{"formula": "Al4Si2SeS", "sg": "I-42m, tetragonal", "xc": "HSE06 hybrid DFT", "energy relative to the I-4 ordering [meV/atom]": 15.56}
{"formula": "Cd2SnGeP4", "sg": "P1, triclinic", "xc": "DFT (PBEsol)", "energy relative to the I-4 ordering [meV/atom]": 47.13}